{"formula": "C40 VSi2", "sg": "P6_422, hexagonal", "case": "-0.8% uniaxial strain along [11-20]", "measured": "unstrained VSi2 (hexagonal, CrSi2 type, P6222): a = 4.562, c = 6.359 Å; unstrained VSi2 (hexagonal, P6222): density 4.5 g/cm³", "xc": "r²SCAN", "unit-cell edge length c [Å]": 6.329, "crystal density [g/cm3]": 4.769, "mean nearest-neighbour (NN) spacing [Å]": 2.472, "minimum first-shell coordination distance d_min of Si [Å]": 2.463, "maximum first-shell Si–neighbour separation r_max [Å]": 2.655, "mean transverse normal strain [%]": 0.107}
{"formula": "TiN", "sg": "P6_3/mmc, hexagonal", "case": "+2% uniaxial strain along [11-20]", "measured": "unstrained TiN (B1, Fm-3m): density 5.39 g/cm³ (298 K, composition about TiN0.97)", "xc": "GGA-PBEsol", "unit-cell edge length c [Å]": 10.47, "crystal density [g/cm3]": 5.286, "mean nearest-neighbour (NN) spacing [Å]": 2.117, "minimum first-shell coordination distance d_min of N [Å]": 2.105, "maximum first-shell N–neighbour separation r_max [Å]": 2.168, "mean transverse normal strain [%]": -0.365}
{"formula": "Al2YLuO6", "sg": "R32, rhombohedral", "case": "+0.5% biaxial strain in the (10-10) plane", "xc": "GGA-PBEsol", "unit-cell edge length c [Å]": 12.62}
{"formula": "InBN2", "sg": "P-6m2, hexagonal", "xc": "r2SCAN+rVV10", "remark": "doubtful: two programs disagree under rev-vdW-DF2", "unit-cell edge length c [Å]": 6.202}